Calculated properties

crystal; system; functional; remark; result
fluorinated α-Al2O3 (0001) surface with an F coverage of 15.3 nm⁻²; ligand transfer F* + BI3 → I* + BFI2, which hands I to a top Al atom (originally bonded to 3 O and 3 F), 1.37 nm² slab cell; rev-vdW-DF2//r2SCAN+rVV10; not checked against measurements; "adsorption energy before reaction (negative if bound) -0.35 eV; reaction energy (from the separated reactants to the separated products, in the surface's lowest form found) 1.11 eV"
(101)-oriented alpha-cristobalite SiO2 with a silanol number of 4.9 OH/nm2 (all single silanols); "reaction Ga-O-H* + InMe3 → Ga-O-InMe2* + CH4 (next cycle's ligand exchange; following O-H* + GaMe3 → O-GaMe2* + CH4 and then O-GaMe2* + H2O → O-GaMe(OH)* + CH4 and then O-GaMe(OH)* + H2O → O-Ga(OH)2* + CH4; the grafted Ga is bonded to one O and one OH of the surface), A_cell = 1.63 nm²"; r2SCAN+rVV10; "not checked against measurements; the reference surface relaxed to a lower form; the starting fragment isn't quite the equation's"; "adsorption energy before reaction (negative if bound) -1.07 eV; reaction energy (from the separated reactants to the separated products) -1.87 eV; reaction energy (from the separated reactants to the adsorbed products, before desorption) -1.91 eV; desorption energy of the gaseous product 0.03 eV"
ZrO2(001) (monoclinic, clean surface); etch step CH3F(g) → CH3 (on 1 O) + F (on 2 Zr) (CH3F breaking its C-F bond), A_cell = 1.07 nm²; RPBE//r2SCAN+rVV10; "not checked against measurements; the surface is metastable, as it has a lower form"; "adsorption energy before reaction (negative if bound) -0.08 eV; reaction energy (from the separated reactants to the product) -1.59 eV"
clean GaAs(110); reaction H2 → H* + H* (dissociative adsorption), in-plane supercell area 1.35 nm²; rev-vdW-DF2//r2SCAN+rVV10; not checked against measurements; "adsorption energy before reaction (negative if bound) -0.05 eV; reaction energy (from the separated reactants to the product) 0.49 eV; reaction energy (from the separated reactants to the product, at the best site found) 0.00 eV"
Ge(110) with one H on each top Ge atom; etch step (*Ge)(*GeH)2GeI + I(g) → (*GeH)2GeI2 + *Ge• (I• breaking the Ge-Ge back bond), 1.36 nm² slab cell; r2SCAN+rVV10; "not checked against measurements; without the halogen atom's spin-orbit coupling"; "adsorption energy before reaction (negative if bound) -0.60 eV; reaction energy (from the separated reactants to the product) -0.60 eV"
GaN(000-1):H; reaction CH3(g) + H* → CH4(g) (abstraction by a radical) at a surface N atom, 3/4 ML H, 1.05 nm² supercell; rev-vdW-DF2//r2SCAN+rVV10; not checked against measurements; "adsorption energy before reaction (negative if bound) -0.21 eV; reaction energy (from the separated reactants to the separated products) -0.08 eV; reaction energy (from the separated reactants to the adsorbed products, before desorption) -0.24 eV; desorption energy of the gaseous product 0.16 eV"
LiF(100); ligand transfer F* + Ga(NMe2)3 → NMe2* + GaF(NMe2)2, which hands NMe2 to a top Li atom (originally bonded to 5 F), 1.18 nm² cell; HSE06-D3(BJ)//r2SCAN+rVV10; not checked against measurements; "adsorption energy before reaction (negative if bound) -1.41 eV; reaction energy (from the separated reactants to the separated products, in the surface's lowest form found) 2.10 eV"
Si(100)-(2×1) slab fully Br-capped at the dimers, one Br per dimer atom; "etch step (*Si)2SiBr2 + Cl(g) → (*Si)SiBr2Cl + *Si• (Cl• breaking the Si-Si back bond; once the site has reacted with 1 Br2), 1.18 nm² slab cell"; rev-vdW-DF2//r2SCAN+rVV10; "not checked against measurements; includes the strain of a crowded layer; one ligand starts as a bridge to another atom; without the halogen atom's spin-orbit coupling"; adsorption energy before reaction (negative if bound) -0.69 eV
zinc-blende ZnS(110) surface at a H2S coverage of one per top Zn, with one third of the H2S present as SH + H; reaction S-H* + Ti(NMe2)4 → S-Ti(NMe2)3* + HNMe2 (first ligand exchange), in-plane supercell area 1.22 nm²; r2SCAN+rVV10; "not checked against measurements; the reference surface relaxed to a lower form"; "adsorption energy before reaction (negative if bound) -0.70 eV; reaction energy (from the separated reactants to the separated products) -1.11 eV; reaction energy (from the separated reactants to the adsorbed products, before desorption) -1.90 eV; desorption energy of the gaseous product 0.79 eV"
InN(0001):H; reaction SiH2(g) + H* → SiH3* (insertion in a surface bond) at a surface In atom, 3/4 ML H, 1.30 nm² supercell; rev-vdW-DF2//r2SCAN+rVV10; "not checked against measurements; a structure isn't fully relaxed"; "adsorption energy before reaction (negative if bound) -1.97 eV; reaction energy (from the separated reactants to the product, at the best site found) -2.92 eV"
hydroxylated m-HfO2(-111) (2.3 terminal OH nm⁻², 2.3 bridging OH nm⁻²); reaction O-H* + InCl3 → O-InCl2* + HCl (first ligand exchange), A_cell = 1.31 nm²; RPBE//r2SCAN+rVV10; not checked against measurements; "adsorption energy before reaction (negative if bound) -0.85 eV; reaction energy (from the separated reactants to the separated products) 0.56 eV; reaction energy (from the separated reactants to the separated products, at the best site found) -0.08 eV; reaction energy (from the separated reactants to the adsorbed products, before desorption) 0.52 eV; desorption energy of the gaseous product 0.04 eV"
Si0.5Ge0.5(100)(2×1) with two H per dimer (one on each atom); etch step (*Ge)(*Si)(*SiH)GeF + HF(g) → (*Ge)(*SiH)GeF2 + *SiH (HF breaking the Ge-Si back bond), reacting Ge (pre-reaction bonds Ge–F 1.77, Ge–Si 2.40/2.46, Ge–Ge 2.44 Å), 2.40 Å bond broken, 1.22 nm² slab cell; rev-vdW-DF2//r2SCAN+rVV10; "not checked against measurements; one random arrangement of the alloy"; "adsorption energy before reaction (negative if bound) -0.52 eV; reaction energy (from the separated reactants to the product) -0.09 eV"
amorphous form of AlF3; ligand transfer F* + B(CH3)3 → CH3* + BF(CH3)2, which hands CH3 to a top Al atom (originally bonded to 5 F), 1.39 nm² slab cell; r2SCAN+rVV10; "not checked against measurements; one site of one small amorphous model"; "adsorption energy before reaction (negative if bound) -0.64 eV; reaction energy (from the separated reactants to the separated products) 0.31 eV; reaction energy (from the separated reactants to the adsorbed products, before desorption) -0.09 eV; desorption energy of the gaseous product 0.40 eV"
anatase TiO2(001) with a terminal hydroxyl coverage of 4.7 OH/nm²; "reaction O-TiI3* + H2O → O-TiI2(OH)* + HI (co-reactant's ligand exchange; following O-H* + TiI4 → O-TiI3* + HI; the grafted Ti is bonded to one O and one OH of the surface), in-plane supercell area 1.28 nm²"; r2SCAN+rVV10; not checked against measurements; "adsorption energy before reaction (negative if bound) -1.01 eV; reaction energy (from the separated reactants to the separated products) -0.03 eV; reaction energy (from the separated reactants to the separated products, at the best site found) -0.34 eV; reaction energy (from the separated reactants to the adsorbed products, before desorption) -0.04 eV; desorption energy of the gaseous product 0.00 eV"
LaF3(0001); ligand transfer F* + HfCl4 → Cl* + HfFCl3, which hands Cl to a top La atom (originally bonded to 9 F), 1.33 nm² cell; RPBE//r2SCAN+rVV10; not checked against measurements; "adsorption energy before reaction (negative if bound) 0.05 eV; reaction energy (from the separated reactants to the separated products) -0.18 eV; reaction energy (from the separated reactants to the adsorbed products, before desorption) -0.34 eV; desorption energy of the gaseous product 0.16 eV"
clean AlAs(001)-c(4×4)β; reaction In(CH3)3(g) → In(CH3)2* + CH3* (dissociative adsorption) at the two atoms of one dimer (bare As and bare As), the dimer is the middle one of its block, 1.28 nm² cell; r2SCAN+rVV10; not checked against measurements; "adsorption energy before reaction (negative if bound) -0.61 eV; reaction energy (from the separated reactants to the product, at the best site found) -1.68 eV"
(0001)-oriented beta-Si3N4 with surface concentrations of 6.0 NH2/nm2 and 6.0 NH/nm2; reaction N-H* + ZnMe2 → N-ZnMe* + CH4 (first ligand exchange), A_cell = 1.50 nm²; RPBE//r2SCAN+rVV10; not checked against measurements; "adsorption energy before reaction (negative if bound) 0.21 eV; reaction energy (from the separated reactants to the separated products) -0.35 eV; reaction energy (from the separated reactants to the separated products, at the best site found) -0.19 eV; reaction energy (from the separated reactants to the adsorbed products, before desorption) -0.26 eV; desorption energy of the gaseous product -0.09 eV"
fluorinated bixbyite In2O3(111), with 3.4 F per nm²; ligand transfer F* + Al(CH3)3 → CH3* + AlF(CH3)2, which hands CH3 to a top In atom (originally bonded to 3 O and 3 F), 1.78 nm² cell; rev-vdW-DF2//r2SCAN+rVV10; "not checked against measurements; the reagent may bind far more strongly at the surface's O"; adsorption energy before reaction (negative if bound) -1.34 eV
HfF4 (100); ligand transfer F* + Al(C2H5)3 → C2H5* + AlF(C2H5)2, which hands C2H5 to a top Hf atom (originally bonded to 6 F), 1.52 nm² slab cell; r2SCAN+rVV10; not checked against measurements; "adsorption energy before reaction (negative if bound) -1.78 eV; reaction energy (from the separated reactants to the separated products) 0.09 eV; reaction energy (from the separated reactants to the adsorbed products, before desorption) -1.98 eV; desorption energy of the gaseous product 2.07 eV; reaction energy (from the separated reactants to the separated products, in the surface's lowest form found) -0.08 eV"
clean Si(001)-(2×1); "reaction AsH3(g) → AsH2* + H* (dissociative adsorption; AsH2 goes to the As atom and H to the Si atom) at the two atoms of one dimer (bare Si and bare As), in-plane supercell area 2.36 nm²"; RPBE//r2SCAN+rVV10; "not checked against measurements; the adsorbed state is at another site"; adsorption energy before reaction (negative if bound) -0.44 eV
clean GaSb(110); "reaction CCl4(g) → CCl3* + Cl* (dissociative adsorption; CCl3 goes to the Sb atom and Cl to the Ga atom) at two bonded surface atoms (bare Ga and bare Sb), 1.58 nm² cell"; RPBE//r2SCAN+rVV10; not checked against measurements; "adsorption energy before reaction (negative if bound) 0.29 eV; reaction energy (from the separated reactants to the product) -0.95 eV"
bare AlN(000-1)-2×2 surface with Al adatoms; "reaction N2H4(g) → NH2* + NH2* (dissociative adsorption; NH2 goes to the Al adatom and NH2 to the N rest atom) at an adatom and the nearest rest atom (bare Al and bare N), in-plane supercell area 1.00 nm²"; rev-vdW-DF2//r2SCAN+rVV10; not checked against measurements; "adsorption energy before reaction (negative if bound) -2.01 eV; reaction energy (from the separated reactants to the product) -3.03 eV"